1. indium gallium zinc oxide (InGaZnO4) in No. 160, (11-20) surface, film thickness 6.6 Å: DFT-PBEsol mean distance to the nearest neighbour 1.938 Å, distance between the film's outermost nuclei 5.231 Å, shortest distance between two atoms 1.850 Å